According to DFT-r2SCAN, Tb3CuGeSe7 (P6_3, hexagonal) has an average Tb Bader charge of 1.90 e, an average Cu Bader charge of 0.27 e, an average Ge Bader charge of 1.03 e and an average Se Bader charge of -1.00 e.

At the r2SCAN+SOC level, Li2CaCeCl8 (P-1, triclinic) shows a spin splitting ΔE_VB of 0.00 meV, a spin-splitting coefficient α_VB of 0.00 eV Å, a conduction-band spin splitting Δ_c of 0.00 meV and a k-linear conduction-band spin-splitting coefficient of 0.00 eV Å.

At the DFT-r2SCAN level, Hf2TiPd4P4 (Pm, monoclinic) shows a number of 3p electrons per phosphorus atom in filled states of 3.8 and a phosphorus 3p band centre (filled states only, Fermi level at zero) of -4.43 eV.

According to DFT-HSE06, C12H10N2PtS2 (C2/c, monoclinic) has a calculated minimum direct band gap of 1.51 eV, a bandgap calculated with spin–orbit coupling (SOC) of 1.52 eV and a calculated minimum direct band gap with spin-orbit coupling of 1.52 eV.

At the DFT-r2SCAN level, Y2Cu3Sn6 (I4mm, tetragonal) shows a N(E_F) with SOC of 0.29 per eV per atom.

According to DFT-r2SCAN, Ta5W4Cr (P4/mmm, tetragonal) has a first-neighbor distance r(Ta–Cr) of 2.73 Å and a first-neighbor distance r(Ta–W) of 2.78 Å.

According to DFT-r2SCAN, Ca2PdGe3 (Fmmm, orthorhombic) has a bare Drude plasma energy of 3.30 eV, a lowest unscreened intraband plasma energy over electric-field directions of 2.50 eV, a lowest plasmon energy ħω_pl of 13.88 eV, a total solar absorptance of an opaque surface of 55 %, a T_lum (film thickness 10 nm) of 27 % and a width of the hyperbolic region of 0.00 eV.

According to DFT-r2SCAN, ScAsO3 (R3m, rhombohedral) has an average volume per atom of 14.5 Å3/atom.

At the r2SCAN+rVV10 level, Ta3SeBr4Cl3 (P3m1, trigonal) shows a number of 3p electrons per chlorine atom in filled states of 5.2 and a chlorine 3p band centre (filled states only, valence band top at zero) of -5.12 eV.

According to DFT-r2SCAN, V12ZnGa3 (Pmmm, orthorhombic) has a magnetic polarization J of 0.42 T and a P(E_F) of -36 %.

At the r2SCAN+rVV10 level, C36H36N2O3Zn (C2, monoclinic) shows a calculated minimum direct band gap of 2.03 eV.

According to DFT-r2SCAN, Tl2U3NpO12 (R-3m) has a first-neighbor distance r(U–O) of 2.01 Å, a first-neighbor distance r(Np–O) of 2.23 Å and a first-neighbor distance r(Tl–O) of 2.97 Å.